First-principles data

Task: estimate the GGA-PBEsol result for AlSrBa2O (#123).
Answer: calculated VBM–CBM gap 0.00 eV

Q: What does HSE give for NbNi2Al3 (P4/mmm)?
A: The calculated VBM–CBM gap is 0.00 eV.

Task: estimate the LDA result for BiLi2TlCl6 (#148) (at 0.5 GPa).
Answer: calculated VBM–CBM gap 3.14 eV

Task: estimate the r²SCAN result for Cd3Ag3Mg2 (#187) (-1.6% uniaxial strain along [1-100]).
Answer: calculated VBM–CBM gap 0.00 eV